Calculated properties

| Formula | Symmetry | Theory | Spin-splitting energy ΔE (VB) [meV] | Linear-in-k valence-band spin-splitting parameter [eV Å] | Conduction-band spin splitting [meV] | Conduction-band spin-splitting coefficient α [eV Å] |
|---|---|---|---|---|---|---|
| TiTeSe4 | No. 12 | r2SCAN + spin-orbit coupling | 0.00 | 0.00 | 0.00 | 0.00 |
| V2CaTeO8 | No. 12 | r2SCAN + spin-orbit coupling | 0.00 | 0.00 | 0.00 | 0.00 |
| alpha-GeSe | No. 62 | r2SCAN + spin-orbit coupling | 0.00 | 0.00 | 0.00 | 0.00 |
| sodium rhodium selenide NaRhSe2 | No. 164 | r2SCAN + spin-orbit coupling | 0.00 | 0.00 | 0.00 | 0.00 |